Simulation summary

With r2SCAN, we obtain for ordered Sr0.5Ca0.5ZrO3 (P4_2mc) a total magnetic moment per atom of 0.00 μ_B/atom. With HSE06, we obtain for Rb2NaSc(BO3)2 (P-3m1) a static k value of 8.9. Calculations on Li3AuS2 (Ibam) with HSE06 yield a computed energy band gap of 2.80 eV. Calculations on YZnAl (P-62m) with PBEsol yield a ρ of 5.04 g/cm^3 and a density of states at the Fermi energy of 0.22 per eV per atom. Calculations on Bi2GeO5 (Cmc2_1) with r2SCAN yield a m*_DOS,e of 0.62 m₀, a lightest principal electron mass of 0.41 m₀, a heaviest principal electron mass of 1.54 m₀, a CB to CB+1 separation ΔE at the CBM k-point of 1.20 eV, a density of states effective mass of holes mdh of 2.78 m₀ and a hole effective mass in the lightest direction of 0.89 m₀. Calculations on Sc2Ir3AuZn2 (P4/mmm) with PBEsol yield a ρ of 13.55 g/cm^3 and a density of states at the Fermi energy of 0.24 per eV per atom. With r2SCAN+rVV10, we obtain for SiPCl (R3m) a formation energy of -0.71 eV per atom. Calculations on CaPdIn4 (Pmma) with r2SCAN yield a total magnetic moment per atom of 0.00 μ_B/atom. With r2SCAN, we obtain for Y3CSb (Pm-3m) a total magnetic moment per atom of 0.00 μ_B/atom. With perturbation theory (r2SCAN), we obtain for ordered LaIn0.5Al0.5H6 (R-3) (temperature: 300, bands: hse06, carriers: holes, doping: 19) a high-frequency dielectric constant ε∞ used in the AMSET calculation of 6.3. Calculations on Y3Ga2As2 (R-3m) with phonons alone in r2SCAN, at 300 K yield a r2SCAN electron mean free path at 300 K of 9.4 nm. With r2SCAN+rVV10, we obtain for (H3O)H2OF (C2/m) a total magnetic moment per atom of 0.00 μ_B/atom. Calculations on KAgSe (P4/nmm) with HSE06 yield a formation energy of -0.78 eV per atom. With r2SCAN+rVV10, we obtain for ordered BiI2.5Cl0.5 (P1) a dimensionless Fröhlich parameter α (holes) of 2.61, an Eb of the large hole polaron of 46.4 meV, a mode-averaged longitudinal polar-optical phonon energy of 17 meV and a zero-frequency permittivity ε(0) used in polaron modelling of 12.5. Calculations on RbNbS3 (Cmc2_1) with r2SCAN+rVV10 yield a computed energy band gap of 0.80 eV. Calculations on Ti2CuH3 (I4/mmm) with r2SCAN yield a V/N of 8.9 Å³ per atom. With r2SCAN, of the electrons alone, at long wavelengths, we obtain for ordered Ge0.875Si0.125 (P-43m) a Δn of 0.000 and a n of 3.944. With HSE06 with spin-orbit coupling, we obtain for Cs2HgI4 (P21/m) a computed energy band gap of 2.62 eV. Calculations on SrIn2P2 (R-3m) with r2SCAN yield a ρ of 4.76 g/cm^3, a ΔE vs. competing phases of -69 meV/atom and a cohesive energy of 3.46 eV per atom. With r2SCAN, we obtain for LuAg3Sc2S6 (P-31m) a high-frequency dielectric constant of 8.66. With r2SCAN+rVV10, we obtain for Li3PS4 (I-43m) a V/N of 17.5 Å³ per atom. With BEEF-vdW, we obtain for MAX-phase Hf2SnN (compare: mixture) an energy of formation ΔEf at the BEEF-vdW level of -0.923 eV per atom, a Bayesian error estimate for the energy of formation (BEEF-vdW) of 0.154 eV per atom, an ensemble uncertainty of the reaction energy for formation from the competing phases of 22 meV/atom and a share of ensemble functionals that energetically favor it over the mixture of competing phases of 4 %. Calculations on Li7Mg4N5 (R-3m) with HSE06 yield a computed lowest direct bandgap of 0.78 eV. Calculations on GaSiS (R-3m) with r2SCAN yield a V/N of 22.0 Å³ per atom. With r2SCAN, we obtain for SrInPbH (P6_3mc) a total magnetic moment per atom of 0.00 μ_B/atom. Calculations on ordered Ba0.5Sr0.5MgS2 (Cm) with r2SCAN+rVV10 yield a lowest zone-centre optical mode frequency of 78 cm^-1, a highest zone-centre vibrational frequency including the LO shift of 443 cm^-1 and an average frequency of the IR-active modes of 120 cm^-1. With r2SCAN+rVV10, we obtain for BaAu2P4 (Fddd) a total magnetic moment per atom of 0.00 μ_B/atom. Calculations on NaAg2HS2 (P3m1) with r2SCAN yield a total magnetic moment per atom of 0.00 μ_B/atom. With r2SCAN, we obtain for BaSrNH (R3m) a ρ of 4.56 g/cm^3, a ΔE vs. competing phases of 54 meV/atom and a cohesive energy of 3.41 eV per atom. With r2SCAN, we obtain for ScTi2N2 (Immm) a ρ of 4.54 g/cm^3, a ΔE vs. competing phases of 50 meV/atom, a cohesive energy of 6.29 eV per atom and a density of states at the Fermi energy of 0.51 per eV per atom. Calculations on ScVGeH (I4/mmm) with r2SCAN yield a minimum over directions of the r2SCAN phonon-limited resistivity ρ at 300 K of 17.54 μΩ·cm, a ρ_max/ρ_min over crystal directions in r2SCAN of 2.98, a phonon-limited electrical resistivity at 77 K from the Ziman formula of 2.25 μΩ·cm, a temperature coefficient of the phonon-limited resistivity at 300 K in r2SCAN of 0.40 % per K, a Drude mean free time of electrons at 300 K from the r2SCAN functional of 15.5 fs and a ħω_p (r²SCAN) of 3.75 eV. Calculations on ordered Na0.5Li0.5MgCl3 (R3) with r2SCAN yield a V/N of 21.1 Å³ per atom.